* CaTi2O5 (Pbam), (1 1 1) facet, terminated by Ca over 2 O, from the bulk band edges: DFT (r2SCAN) E_vac − E_CBM 3.48 eV